Computed values

Q: What does r2SCAN meta-GGA give for the point defect Va_Ti^0 (site 2 of 2) in AlTi2N (R3m) (simulation box of 28 atoms)?
A: The near-Fermi-level density of states (DOS, window half-width ≈ 0.4 eV) is 0.438 states/eV per atom.

Task: estimate the HSE06 hybrid DFT result for ZnSr2Ba2 (I4/mmm).
Answer: near-Fermi-level density of states (DOS, window half-width ≈ 0.4 eV) 0.965 states/eV per atom

Task: estimate the r2SCAN+SOC result for a (10-10)-oriented surface of Rh2V3Ta3 (R32) (film thickness 8.0 Å) (remark: doubtful: it includes the strain energy of another functional's geometry).
Answer: specific surface energy 3.01 J/m²

Q: What does HISS give for a (110)-oriented surface of Cu2NiCo2 (I4mm) (film thickness 6.9 Å) (remark: doubtful: the cells may be in different spin or electronic states, so their differences needn't come from the stated change)?
A: The magnetic moment per atom is 0.94 μB per atom.

Q: What does DFT-LDA give for the point defect Co_Ir in CuPdIrTi (F-43m) (on 1 of 8 sublattice sites)?
A: The near-Fermi-level density of states (DOS, window half-width ≈ 0.4 eV) is 0.417 states/eV per atom, the total spin moment m_s of the cell is 0.003 Bohr magnetons and the maximum spin magnetic moment on a single atom is 0.001 Bohr magnetons.

Q: What does mBEEF give for the (010) surface of Ta2NbP (Cmcm) (14.4 Å film)?
A: The near-Fermi-level density of states (DOS, window half-width ≈ 0.2 eV) is 0.653 states/eV per atom.

Task: estimate the optB88-vdW result for Y substituting for La in a sheet of LaFI2 (1 in 9).
Answer: substitution energy 0.49 eV

Q: What does r2SCAN meta-GGA give for the point defect Va_S^0 (site 3 of 3) in Zn2SSe (P1) (36-atom supercell, elemental reference states)?
A: The formation energy is 4.10 eV.

Task: estimate the r2SCAN meta-GGA result for a (001)-oriented surface of Re4YSi2 (P4_2/mnm) (film thickness 8.2 Å).
Answer: work function 4.57 eV

Q: What does r2SCAN meta-GGA give for a (110) film of HfPd2Sn (about 9 Å thick, with Ti for the outermost Hf)?
A: The work function is 4.36 eV.

Task: estimate the vdW-DF2 result for the point defect Va_Zn^0 in ZnAgPd2 (Fm-3m) (32-atom supercell, elemental reference states).
Answer: formation energy 1.51 eV

Q: What does EAM (force field) give for Cu3Co (P-6m2)?
A: The volume per atom is 11.8 Å³ per atom.

Task: estimate the SOGGA result for Cu2BaP4 (I4/mmm).
Answer: volume per atom 18.3 Å³ per atom

Q: What does optPBE-vdW give for the (001) surface of Ni8Al (I4/mmm) (5.2 Å film) (remark: doubtful: it includes the strain energy of another functional's geometry)?
A: The specific surface energy is 2.30 J/m².

Q: What does r2SCAN+SOC give for a (0001)-oriented surface of CuAg8 (R-3) (film thickness 20.8 Å) (remark: doubtful: it includes the strain energy of another functional's geometry)?
A: The specific surface energy is 0.90 J/m².

Q: What does DFT (PBEsol) give for a neutral In-on-Fe antisite in TaFe4In (F-43m) (24-atom cell)?
A: The near-Fermi-level density of states (DOS, window half-width ≈ 0.4 eV) is 0.832 states/eV per atom, the spin polarization around the Fermi energy is -6.44 %, the total spin moment m_s of the cell is 22.67 Bohr magnetons and the maximum spin magnetic moment on a single atom is 1.726 Bohr magnetons.

Q: What does mTASK give for the point defect Sn_Ga (site 2 of 2) in Ga3BP4 (P-4m2) (on 1 of 12 sublattice sites) (remark: doubtful: the moment doesn't fit the electron count, so bands are partly filled on this k-mesh)?
A: The total spin moment m_s of the cell is 0.556 Bohr magnetons and the maximum spin magnetic moment on a single atom is 0.073 Bohr magnetons.

Q: What does BEEF-vdW give for the point defect Al_Ge (site 5 of 5) in Ge5Si (P-1) (on 1 of 20 sublattice sites)?
A: The substitution energy is 0.34 eV.

Q: What does DFT (PBEsol) give for the point defect As_P^0 in Ni4CaAsP2 (P4/mmm) (simulation box of 32 atoms)?
A: The near-Fermi-level density of states (DOS, window half-width ≈ 0.4 eV) is 0.623 states/eV per atom.

Q: What does HSE06 hybrid DFT give for the point defect Be_Ga in GaCr2C MAX phase (P6_3/mmc) (on 1 of 8 sublattice sites)?
A: The near-Fermi-level density of states (DOS, window half-width ≈ 0.4 eV) is 0.314 states/eV per atom.

Task: estimate the r2SCAN meta-GGA result for the point defect Ti_Hg in stannite-type SnHgCu2Te4 (on 1 of 4 sublattice sites).
Answer: calculated energy gap between occupied and unoccupied states 0.000 eV

Task: estimate the HSE06 hybrid DFT result for a (10-10)-oriented surface of Cs3Cl2Br (P-3m1) (film thickness 12.8 Å).
Answer: electron affinity (EA) 1.49 eV

Task: estimate the r2SCAN-L result for a (100)-oriented surface of PtNa2Se2 (Cmc2_1) (film thickness 7.4 Å).
Answer: calculated minimum direct energy gap 0.763 eV

Task: estimate the HSE12s result for HfTaC2 (P4/nmm).
Answer: calculated band gap 0.00 eV